Computed values

Formula	Symmetry	Theory	Remark	net spin moment [μB per atom]
Lu2O5C	No. 15	r2SCAN	-	0.00
CaO4	No. 141	r2SCAN+rVV10	the magnetic order is undecided	0.40
double perovskite WMgBa2O6	No. 225	r2SCAN	-	0.00
BeGeN2	No. 26	r2SCAN	-	0.00
ZnTi4N2	No. 63	r2SCAN	-	0.00
InZn10CuS12	No. 157	r2SCANh	-	0.00
In3Ni6RbSb2	No. 164	r2SCAN+rVV10	-	0.00
Ir3Pb3O11	No. 201	r2SCAN	-	0.00
Zn2CuLuO4	No. 164	r2SCAN	-	0.00
MgBaGeO4	No. 173	r2SCAN	-	0.00
Sc4KB6O2	No. 164	r2SCAN	-	0.00
Ga9Mn2	No. 14	r2SCAN	-	0.00
GaSc2AuO5	No. 187	r2SCAN	-	0.00
W19KN30	No. 174	r2SCAN	-	0.00
SnCa2GeN4	No. 82	PBEsol	-	0.00
Ca4Sb6O19	No. 197	r2SCAN	-	0.00
Ga6PtK	No. 129	r2SCAN	-	0.00
PdCa8Ge11O32	No. 12	HSE06	-	0.00
sillimanite (Al2SiO5)	Pnma	HSE06	-	0.00
calcium ferrite (Fe2CaO4)	-	r2SCAN+U	-	0.00
MgCd3Te4	I-42m	r2SCAN+rVV10	-	0.00
SnPb4Au2Pt4Zr4Mg	No. 82	r2SCAN+rVV10	-	0.00
Y2Se3	No. 71	r2SCAN	-	0.00
CuYLi2P2	No. 156	r2SCAN	-	0.00